{"compound": "Ba2 O2 Se2 Zr1", "space_group": "I4/mmm", "method": "DD-RSH-CAM+SOC", "calculated band gap [eV]": 2.88}
{"compound": "EuRhGe3", "space_group": "I4mm", "method": "DFT-PBEsol", "calculated band gap [eV]": 0.00}
{"compound": "Ag1 Au1 La6 O12", "space_group": "C2/m", "method": "hybrid DFT (HSE06)", "calculated band gap [eV]": 2.65}
{"compound": "Co1 Ge1 La1", "space_group": "P4/nmm", "system": "(001)-plane biaxial strain: -1.5%", "method": "hybrid DFT (HSE06)", "calculated band gap [eV]": 0.00}
{"compound": "Ga2 Ge1 O7 Sn1", "space_group": "Cm", "method": "r²SCANh", "calculated band gap [eV]": 3.62}
{"compound": "Ba1 H1 Mg1 P1", "space_group": "P4/nmm", "system": "keeping the BaMgAsH lattice", "method": "DFT (r2SCAN)", "calculated band gap [eV]": 1.89}
{"compound": "Nb1 Zr1", "space_group": "Pmm2", "method": "hybrid DFT (HSE06)", "calculated band gap [eV]": 0.00}
{"compound": "Al3 Co1 Pt1 Rh3", "space_group": "P4mm", "method": "DFT-PBEsol", "calculated band gap [eV]": 0.00}